First-principles data

Within r²SCAN+U, CeCu3Ru4O12 (space group Im-3) is found to have a mass per unit volume of 7.42 g cm⁻³, an E<sub>hull</sub> (compound itself excluded from the hull) of 44 meV atom⁻¹ and a Fermi-level density of states of 0.49 per eV per atom.
orthorhombic Tl<sub>2</sub>Mn<sub>5</sub>Se<sub>6</sub> (space group F222, #22) was studied in r2SCAN, where its cell volume per atom equals 27.4 Å³ per atom.
Within HSE06+D3, rock-salt EuS (space group Fm-3m) is found to have a magnetization M of 3.50 Bohr magnetons per atom. Measurements on EuS (Fm-3m) find a saturation moment per atom of 3.44 μB (NaCl type, 0 K).
orthorhombic NaLi<sub>2</sub>P (space group Pmmn, #59) was studied in DD-RSH-CAM, where its calculated band gap equals 2.02 eV.
rhombohedral Ca<sub>2</sub>ZrP<sub>2</sub>Cl<sub>2</sub> (space group R-3m, #166) was studied in PBE, where its magnetization M equals 0.00 Bohr magnetons per atom.
Within r2SCAN, monoclinic Ag<sub>2</sub>V<sub>4</sub>O<sub>11</sub> (space group Cm, #8) is found to have a mass per unit volume of 4.39 g cm⁻³, an E<sub>hull</sub> (compound itself excluded from the hull) of 40 meV atom⁻¹ and an E<sub>coh</sub> of 5.35 eV/atom.
cubic Na<sub>2</sub>PtBr<sub>6</sub> (space group Fm-3m, #225) was studied in r²SCAN+rVV10, where its mass per unit volume equals 4.66 g cm⁻³, its E<sub>hull</sub> (compound itself excluded from the hull) equals 87 meV atom⁻¹ and its E<sub>coh</sub> equals 2.84 eV/atom.
tetragonal HfNbTe (space group P4/nmm, #129) was studied in r²SCAN+rVV10, where its E<sub>hull</sub> (compound itself excluded from the hull) equals 28 meV atom⁻¹ and its Fermi-level density of states equals 0.72 per eV per atom.
rhombohedral Y<sub>3</sub>ScO<sub>6</sub> (space group R-3, #148) was studied in r2SCAN, where its mass per unit volume equals 4.80 g cm⁻³, its E<sub>hull</sub> (compound itself excluded from the hull) equals -5 meV atom⁻¹ and its E<sub>coh</sub> equals 7.22 eV/atom.
Within r2SCAN, Ca2PN3 (space group Cmc21) is found to have an E<sub>form</sub> of -1.23 eV/atom.
Within r2SCAN, monoclinic SnAs<sub>2</sub>O<sub>7</sub> (space group C2, #5) is found to have a r2SCAN full-QHA average linear CTE at 300 K of 3.2 ppm/K and a percentage of the positive CTE contribution offset by negative-Grüneisen modes at 300 K (r2SCAN) of 19 %.
chalcopyrite-type BeSiP<sub>2</sub> was studied in r2SCAN, where its E<sub>form</sub> equals -0.45 eV/atom.
rhombohedral Pb<sub>2</sub>GeSiO<sub>6</sub> (space group R3, #146) was studied in r²SCAN+rVV10, where its G-modulus equals 35 GPa and its Young's modulus E equals 85 GPa.
NaSbO3 (space group C2/m) was studied in r2SCAN, where its calculated band gap equals 3.31 eV. In the lab, NaSbO3 (ilmenite, R-3) shows a band gap of 3.6 eV.
triclinic TlAgW<sub>2</sub>O<sub>8</sub> (space group P-1, #2) was studied in HSE06, where its calculated band gap equals 1.09 eV.
Within r2SCAN, rhombohedral BaLaRu<sub>2</sub>O<sub>6</sub> (space group R32, #155) is found to have an E<sub>form</sub> of -2.18 eV/atom.